{"compound": "CuIn2O4", "space_group": "I4_1/amd", "system": "neutral missing Cu atom, 28-atom cell", "method": "DFT (PBEsol)", "average displacement of first-nearest-neighbor atoms away from the defect site [Å]": 0.165, "displacement d_max of the most displaced host atom [Å]": 0.173}